First-principles data

hexagonal V3Se4 (0001) in P6_3/m, no. 176 (8.3 Å film) was studied in DFT-PBEsol, where its vacuum work function equals 4.7 eV.

The (010) surface of Hf2RuSi2 in C2/m (6.0 Å film) was studied in HISS, where its vacuum work function equals 4.3 eV.

tetragonal Fe3Co2Pd (110) in P4/mmm, no. 123 (7.7 Å film) was studied in rMS-RPBEl, where its vacuum work function equals 4.6 eV.

rhombohedral AgCu8 (10-11) in R-3, no. 148 (15.1 Å film) was studied in DFT-PBEsol, where its vacuum work function equals 4.5 eV.

The (11-20) surface of SrMgCu2Ga2 in P-3m1 (4.3 Å film) was studied in DFT-PBEsol, where its vacuum work function equals 3.7 eV.

Within r2SCAN+rVV10, orthorhombic Sc3NiC4 (100) in Immm, no. 71 (6.8 Å film) is found to have a vacuum work function of 3.9 eV.

Within HSEsol, orthorhombic MnCoAlB2 (010) in Amm2, no. 38 (7.2 Å film) (remark: doubtful) is found to have a vacuum work function of 4.7 eV.

trigonal Pt2NiCuAl6 (11-20) in P3m1, no. 156 (4.1 Å film) was studied in DFT-PBEsol, where its vacuum work function equals 4.7 eV.